{"formula": "Ga2RuLi", "sg": "Fm-3m", "case": "single-crystalline, specularity parameter p = 0, average over crystal orientations", "xc": "PBEsol + a Boltzmann size-effect model", "remark": "not checked against measurements; its bulk resistivity comes from a calculation that missed its lab check", "film resistivity ρ at t = 5 nm, T = 295 K [μΩ cm]": 26.9, "film resistivity ρ at t = 10 nm, T = 295 K [μΩ cm]": 22.6, "film resistivity ρ at t = 20 nm, T = 295 K [μΩ cm]": 20.5, "film resistivity ρ at t = 50 nm, T = 295 K [μΩ cm]": 19.3}
{"formula": "Ni3Sn-type Rh3Mo", "case": "(10-10) surface orientation, in-plane transport direction orthogonal to [0001], no grain boundaries, purely diffuse surface scattering", "xc": "r2SCAN + a Boltzmann size-effect model", "remark": "not checked against measurements; its bulk resistivity comes from a calculation that missed its lab check", "film resistivity ρ at t = 5 nm, T = 295 K [μΩ cm]": 31.1, "film resistivity ρ at t = 10 nm, T = 295 K [μΩ cm]": 25.6, "film resistivity ρ at t = 20 nm, T = 295 K [μΩ cm]": 22.7}